Simulation summary

Within rev-vdW-DF2, the band of the bend of SiH bonded to three Si (8 modes per cell) at the reacting site before the step Si-H* + MoO2Cl2 → Si-MoO2Cl* + HCl on H–Si(111) (one Si–H bond per surface Si) (1.2 nm² surface cell) is found to have a harmonic wavenumber (intensity-weighted mean) of 601 cm-1.
Within rev-vdW-DF2, the band of the rock of CH3 bonded to Si (mixed with the motion of the slab's own bonds; 16 modes per cell) on α-cristobalite SiO2(101) with 4.9 Si-CH3 per nm² (1.6 nm² surface cell) (remark: such values missed their lab check in r2SCAN+rVV10; less sure, as it couples to atoms that were held) is found to have a harmonic wavenumber (intensity-weighted mean) of 787 cm-1.